PBEsol on HSE06 geometries predicts that interstitial tantalum (Ta(i)) in monoclinic HfO2 (charge -2, spin 1/2, about C1 symmetry, nucleus: Ta with 5 O at 2.12 to 2.22 Å and 3 Hf at 2.56 to 2.84 Å, part of the defect and with the most spin) (remark: transition-metal guests' couplings missed their lab check; this charge is never the stable one; much of the isotropic part may be the PAW potential's error; the PAW potential made test molecules' isotropic parts too large; the orbital term is left out, and may be large; the isotropic part lacks core polarization) has an isotropic ¹⁸¹Ta hyperfine coupling a of 215 MHz.